Simulation summary

Task: estimate the r2SCAN+rVV10 result for layered hexagonal (held flat) AlN with Be on 25% of the cation sites and Si on 25% of the cation sites (stress-free, one quasi-random Al24Be12Si12N48 cell).
Answer: mean atomic charge of Al from Bader analysis 2.53 e, mean atomic charge of Be from Bader analysis 1.75 e, mean atomic charge of Si from Bader analysis 3.17 e and mean atomic charge of N from Bader analysis -2.49 e

Task: estimate the r2SCAN+rVV10 result for layered hexagonal (held flat) AlN with In on 16.7% of the cation sites and Y on 16.7% of the cation sites (stress-free, one quasi-random Al32In8Y8N48 cell).
Answer: mean atomic charge of Al from Bader analysis 2.50 e, mean atomic charge of In from Bader analysis 1.58 e, mean atomic charge of Y from Bader analysis 1.97 e and mean atomic charge of N from Bader analysis -2.26 e

Q: What does r2SCAN+rVV10 give for layered hexagonal AlN doped with 33.3 cat% Y, held flat (clamped to the wurtzite phase's (0001) plane at -2% biaxial strain, one quasi-random Al32Y16N48 cell)?
A: The mean atomic charge of Al from Bader analysis is 2.48 e, the mean atomic charge of Y from Bader analysis is 1.96 e and the mean atomic charge of N from Bader analysis is -2.31 e.

Q: What does r2SCAN+rVV10 give for rock salt Al0.67Sc0.33N with Mg on 4.17% of the cation sites and Hf on 4.17% of the cation sites (stress-free, one quasi-random Al28Sc16Hf2Mg2N48 cell)?
A: The mean atomic charge of Al from Bader analysis is 2.52 e, the mean atomic charge of Sc from Bader analysis is 1.89 e, the mean atomic charge of Mg from Bader analysis is 1.71 e, the mean atomic charge of Hf from Bader analysis is 2.41 e and the mean atomic charge of N from Bader analysis is -2.27 e.